Calculated properties

## thallium pyrovanadate (Tl4V2O7) (P-3m1)
HSE06 results
calculated least direct gap: 3.29 eV